Computed values

Q: What does rev-vdW-DF2 give for MoF₆ on Mo(110) precovered with 0.5 ML O in threefold hollow sites, (2×1) cell (coverage 0.89 per nm², intact) (remark: partly dissociated, with a bond stretched by over 18%; at best metastable, as a reacted form is lower in r2SCAN+rVV10; a bond of the surface opens)?
A: The minimum F-Mo distance between adsorbate F and surface Mo is 2.22 Å.

Task: estimate the rev-vdW-DF2 result for Mo(NH₃)F₆/β-Mo₂N(001) (mixed Mo/N termination).
Answer: nearest surface Mo distance from adsorbate F 2.08 Å, d_max(Mo-F) within the adsorbate 2.14 Å and length of the Mo–N bond in the adsorbed state 2.21 Å